Q: What does r²SCAN+rVV10 shifted to the HSE06 gap give for monoclinic YSb$_{3}$S$_{6}$ (P2$_{1}$/m)?
A: The RI at 589 nm (vibration direction 31° from a) is 3.22, the n$_{b}$(589 nm) is 3.52 and the principal refractive index at 589 nm (axis inclined 40° to c) is 3.63.

Task: estimate the r²SCAN+U shifted to the HSE06 gap result for monoclinic VP$_{4}$O$_{12}$ (P2$_{1}$).
Answer: n$_{b}$(589 nm) 1.62, RI at 589 nm (vibration direction 19° from a) 1.63 and principal refractive index at 589 nm (axis inclined 30° to c) 1.78

Task: estimate the r²SCAN+rVV10 shifted to the HSE06 gap result for monoclinic Sr$_{3}$AsN (P2$_{1}$/m).
Answer: RI at 589 nm (vibration direction 42° from a) 2.73, n$_{b}$(589 nm) 2.81 and principal refractive index at 589 nm (axis inclined 27° to c) 3.08

Q: What does r²SCAN+rVV10 shifted to the HSE06 gap give for monoclinic Cd$_{2}$K$_{2}$OSe$_{2}$ (C2/m)?
A: The RI at 589 nm (vibration direction 23° from a) is 2.28, the principal refractive index at 589 nm (axis inclined 54° to c) is 2.32 and the n$_{b}$(589 nm) is 2.42.

Task: estimate the r²SCAN+U shifted to the HSE06 gap result for NiO4P (P2_1/c, monoclinic).
Answer: real part of the refractive index for E ∥ c at 589 nm 1.90, refractive index at 589 nm normal to the bc plane 1.94 and n$_{b}$(589 nm) 1.99

Task: estimate the r²SCAN+U shifted to the HSE06 gap result for Cs2MnO4 (Cc).
Answer: n$_{b}$(589 nm) 2.03, RI at 589 nm (vibration direction 33° from a) 2.17 and principal refractive index at 589 nm (axis inclined 33° to c) 2.34

Q: What does r²SCAN shifted to the HSE06 gap give for triclinic LaTaO$_{6}$Te (P$\bar{1}$)?
A: The principal refractive index at 589 nm (axis inclined 33° to c) is 2.08, the RI at 589 nm (vibration direction 15° from a) is 2.10 and the n (λ = 589 nm, E at 7° to b) is 2.14.

Task: estimate the r²SCAN+rVV10 shifted to the HSE06 gap result for trigonal SmPbRbBr$_{6}$ (P$\bar{3}$1c).
Answer: n$_{⊥c}$ (λ = 589 nm) 1.93 and real part of the refractive index for E ∥ c at 589 nm 1.88